NaCl-type lanthanum monosulphide
functional: r2SCAN+rVV10
D_calc: 5.63 g/cc
E_hull (compound itself excluded from the hull): -146 meV per atom
cohesion energy: 6.12 eV per atom
density of states at the Fermi energy: 0.57 per eV per atom
experiment: density = 5.75 g/cm³ (293 K), cohesive energy = 281.16 kcal/mol, or 6.0961 eV per atom

LaCoC (P4₂/mmc)
functional: r2SCAN+rVV10
D_calc: 6.67 g/cc
cohesion energy: 5.84 eV per atom
density of states at the Fermi energy: 0.47 per eV per atom

CaCu₄In (F-43m)
functional: r2SCAN
D_calc: 7.32 g/cc
E_hull (compound itself excluded from the hull): 22 meV per atom
cohesion energy: 3.53 eV per atom
density of states at the Fermi energy: 0.45 per eV per atom

Cs4BaI6 (P4/mmm)
functional: r2SCAN+rVV10
D_calc: 4.64 g/cc
E_hull (compound itself excluded from the hull): 60 meV per atom
cohesion energy: 3.11 eV per atom

Rb₂NbO₃F (I4mm)
functional: r2SCAN
D_calc: 4.74 g/cc
E_hull (compound itself excluded from the hull): -5 meV per atom
cohesion energy: 5.26 eV per atom

HfZr (P-6m2)
functional: r2SCAN
D_calc: 9.96 g/cc
E_hull (compound itself excluded from the hull): 10 meV per atom
cohesion energy: 6.04 eV per atom
density of states at the Fermi energy: 0.66 per eV per atom

Ta₂ReS₆ (Cm)
functional: rev-vdW-DF2
D_calc: 7.39 g/cc
E_hull (compound itself excluded from the hull): -66 meV per atom
density of states at the Fermi energy: 0.38 per eV per atom

BaPbLaF₇ (Cm)
functional: r2SCAN
D_calc: 6.27 g/cc
cohesion energy: 5.29 eV per atom

ZnBe4Se5 (Imm2)
functional: r2SCAN
D_calc: 4.52 g/cc
E_hull (compound itself excluded from the hull): 15 meV per atom
cohesion energy: 3.84 eV per atom

Na2Cu2MgTe3 (P63mc)
functional: r2SCAN
D_calc: 4.64 g/cc
E_hull (compound itself excluded from the hull): 25 meV per atom
cohesion energy: 3.02 eV per atom

BeIn₂Si₄As₈ (I-4)
functional: r2SCAN+rVV10
D_calc: 4.71 g/cc
E_hull (compound itself excluded from the hull): 42 meV per atom
cohesion energy: 3.71 eV per atom

Hg2Cd(TeO3)2 (R3)
functional: r2SCAN
D_calc: 6.66 g/cc
cohesion energy: 2.99 eV per atom

BH (Fmmm)
functional: r2SCAN
D_calc: 1.36 g/cc
E_hull (compound itself excluded from the hull): 264 meV per atom
cohesion energy: 4.10 eV per atom
density of states at the Fermi energy: 0.07 per eV per atom

KBaSb (F-43m)
functional: r2SCAN+rVV10
D_calc: 3.60 g/cc
E_hull (compound itself excluded from the hull): 67 meV per atom
cohesion energy: 2.94 eV per atom

titanium(III) oxyfluoride (P2₁/c)
functional: r2SCAN+rVV10
D_calc: 4.03 g/cc
E_hull (compound itself excluded from the hull): 23 meV per atom
cohesion energy: 6.29 eV per atom
density of states at the Fermi energy: 0.33 per eV per atom
experiment: TiOF (rutile, P42/mnm): density = 4.22 g/cm³ (X-ray density, X-ray cell)

SeCl2 (P41212)
functional: r2SCAN+D4
D_calc: 2.77 g/cc
E_hull (compound itself excluded from the hull): 108 meV per atom

LiPtH₂ (I4₁/amd)
functional: r2SCAN
D_calc: 10.13 g/cc
E_hull (compound itself excluded from the hull): 103 meV per atom
cohesion energy: 3.33 eV per atom
density of states at the Fermi energy: 0.07 per eV per atom

SrZn2As2 (I4/mmm), no spin
functional: r2SCAN
D_calc: 5.62 g/cc
cohesion energy: 2.83 eV per atom

pyrite ferrous disulfide
functional: r2SCAN+rVV10
D_calc: 5.10 g/cc
E_hull (compound itself excluded from the hull): 7 meV per atom
cohesion energy: 4.26 eV per atom
experiment: density = 5 g/cm³ (298 K), cohesive energy = 1152.1 kJ/mol, or 3.9802 eV per atom (298.15 K, atomisation enthalpy at 298 K)

copper diphosphide (Pa-3)
functional: r2SCAN
D_calc: 4.63 g/cc
E_hull (compound itself excluded from the hull): 261 meV per atom
cohesion energy: 3.46 eV per atom
density of states at the Fermi energy: 0.47 per eV per atom
experiment: CuP2 (CuP2 type, P21/c): density = 4.2 g/cm³ (298 K)

aluminium diboride (P6/mmm)
functional: PBEsol
D_calc: 3.18 g/cc
density of states at the Fermi energy: 0.12 per eV per atom
experiment: density = 3.19 g/cm³ (298 K)

rubidium calcium trichloride (R-3c)
functional: r2SCAN
D_calc: 2.54 g/cc
E_hull (compound itself excluded from the hull): 6 meV per atom
cohesion energy: 3.92 eV per atom

Os₂AlSi (P4/mmm)
functional: r2SCAN
D_calc: 13.92 g/cc
cohesion energy: 6.58 eV per atom
density of states at the Fermi energy: 0.44 per eV per atom

ScRh3HgIn (P3m1)
functional: r2SCAN
D_calc: 11.27 g/cc
cohesion energy: 4.47 eV per atom
density of states at the Fermi energy: 0.264 per eV per atom